DFT results

1. gaseous MoEtCl4⁻, triplet, anion of: tetrachloro(ethyl)molybdenum: B2GP-PLYP-D3(BJ)//ωB97X-D3(BJ) (remark: the singlet is spin-contaminated, so the true gap is probably about twice this) electronic energy of the singlet state with respect to the triplet state 0.37 eV
2. gaseous Ta(OH), name: hydroxotantalum: PBE0-D3(BJ)//ωB97X-D3(BJ) (remark: the singlet is spin-contaminated, so the true gap is probably about twice this) electronic energy of the singlet state with respect to the triplet state 0.29 eV
3. gaseous NiCl(NH2), name: amidochloronickel: PBE0-D3(BJ)//ωB97X-D3(BJ) (remark: the singlet is spin-contaminated, so the true gap is probably about twice this) electronic energy of the singlet state with respect to the triplet state 0.48 eV
4. gaseous TiCp2, name: bis(cyclopentadienyl)titanium: r²SCAN-D4//ωB97X-D3(BJ) (remark: the singlet is spin-contaminated, so the true gap is probably about twice this) electronic energy of the singlet state with respect to the triplet state 0.28 eV
5. gaseous TaClBr⁺, triplet, cation of: bromochlorotantalum: ωB97M-V//ωB97X-D3(BJ) (remark: the singlet is spin-contaminated, so the true gap is probably about twice this) electronic energy of the singlet state with respect to the triplet state 0.14 eV
6. gaseous TaS⁺, triplet, cation of: tantalum monosulfide: PBE0-D3(BJ)//ωB97X-D3(BJ) (remark: the singlet is spin-contaminated, so the true gap is probably about twice this; a ground state's spin is unsure) electronic energy of the singlet state with respect to the triplet state 0.14 eV
7. gaseous Si(NsBu2)⁻, triplet, anion of: (di-sec-butylamido)silicon: B2GP-PLYP-D3(BJ)//ωB97X-D3(BJ) (remark: the singlet is spin-contaminated, so the true gap may differ much; a ground state's spin is unsure) electronic energy of the singlet state with respect to the triplet state 0.10 eV
8. gaseous Sn(O2CH)⁻, triplet, rearranged, anion of: (formato)tin: ωB97M-V//ωB97X-D3(BJ) (remark: the singlet is spin-contaminated, so the true gap is probably about twice this) electronic energy of the singlet state with respect to the triplet state 0.18 eV
9. gaseous TiEt⁺, triplet, rearranged, cation of: ethyltitanium: r²SCAN-D4//ωB97X-D3(BJ) (remark: the singlet is spin-contaminated, so the true gap is probably about twice this) electronic energy of the singlet state with respect to the triplet state 0.45 eV
10. gaseous IrCp, name: (cyclopentadienyl)iridium: PBE0-D3(BJ)//ωB97X-D3(BJ) (remark: the singlet is spin-contaminated, so the true gap is probably about twice this) electronic energy of the singlet state with respect to the triplet state 0.31 eV
11. gaseous MoO(OH)⁺, triplet, cation of: hydroxooxomolybdenum: PBE0-D3(BJ)//ωB97X-D3(BJ) (remark: the singlet is spin-contaminated, so the true gap is probably about twice this) electronic energy of the singlet state with respect to the triplet state 0.30 eV
12. gaseous WF(OH), name: fluoro(hydroxo)tungsten: PBE0-D3(BJ)//ωB97X-D3(BJ) (remark: the singlet is spin-contaminated, so the true gap is probably about twice this; a ground state's spin is unsure) electronic energy of the singlet state with respect to the triplet state 0.24 eV